{"compound": "Mg substituting for Sc at the Σ5 (310)[001] symmetric tilt grain boundary in L12 Al3Sc", "system": "0.95 solute atoms per nm²", "method": "RPBE", "remark": "not checked against measurements", "lowest segregation energy relative to the same kind of site in bulk Al3Sc (negative if bound) [eV]": -0.92}